Simulation summary

At the DFT (PBEsol) level, AlGa$_{3}$N$_{4}$ [#6] (ordering with Pm symmetry, 42% of pairs unlike) shows an energy relative to the Pm ordering with 38% unlike pairs of 0.133 meV per atom.